Simulation summary

formula	system	method	remark	result
Pca2_1 Hf0.5Zr0.5O2 (100) slab in vacuum (6 cation layers)	polar c axis, alternating Hf and Zr planes, 2×1 supercell, clean surfaces	r2SCAN+rVV10	this method missed its lab check	interlayer relaxation between cation layers 1 and 2 relative to the bulk (numbered from the positive polar surface) 1.1 %; interlayer relaxation between cation layers 2 and 3 relative to the bulk (numbered from the positive polar surface) 0.9 %; interlayer relaxation between cation layers 3 and 4 relative to the bulk (numbered from the positive polar surface) 0.6 %; interlayer relaxation between cation layers 4 and 5 relative to the bulk (numbered from the positive polar surface) 0.8 %; interlayer relaxation between cation layers 5 and 6 relative to the bulk (numbered from the positive polar surface) -0.5 %
a free-standing (010) film of 6 cation layers cut from monoclinic (P21/c) ZrO2	in-plane lattice relaxed, with areas as cut, bare	r2SCAN+rVV10	this method missed its lab check	Δd_1,2/d_bulk (cation layers counted from the surface, average of both surfaces) -6.8 %; Δd_2,3/d_bulk (cation layers counted from the surface, average of both surfaces) 2.7 %; Δd_3,4/d_bulk (cation layers counted from the surface, average of both surfaces) 0.1 %